Simulation summary

According to GGA-PBEsol, SnPb3O6 (space group R3) has a static relative permittivity of 13.2.